Simulation summary

Compound, Symmetry, System, Functional, Remark, Net p spin on the atom (in its PAW sphere) [electrons]
alpha-aluminum oxide, -, "calcium–hafnium defect pair (CaAl–HfAl), charge +1, spin 1/2, about C1 symmetry, nucleus: O with 3 Al at 1.86 to 1.94 Å, 1 O at 2.12 Å and 1 Ca at 2.13 Å, 2.12 Å from the atom with the most spin", HSE, -, 0.376
wurtzite aluminum nitride, -, "yttrium–vacancy defect pair (YAl–VAl), charge 0, spin 3/2, about Cs symmetry, nucleus: N with 2 Al at 1.82 Å and 1 Y at 2.16 Å, 3.29 Å from the atom with the most spin", HSE, -, 0.486
monoclinic zirconium dioxide, P2_1/c, "vanadium at the zirconium position, charge +2, spin 1/2, about C1 symmetry, nucleus: O with 1 V at 1.85 Å and 3 Zr at 2.32 to 2.89 Å, 2.42 Å from the atom with the most spin", HSE, "a lower, rearranged state exists", 0.103